DFT results

compound & symmetry & theory & remark & enthalpy of mixing ΔH$_{mix}$ from the R$\bar{3}$ end members K$_3$TiCl$_6$ and Rb$_3$TiCl$_6$ [meV/atom] \\
\hline
rhombohedral Cl6 K1 Rb2 Ti1 & R$\bar{3}$, #148 & HISS & doubtful: it includes the strain energy of another functional's geometry & -8.795 \\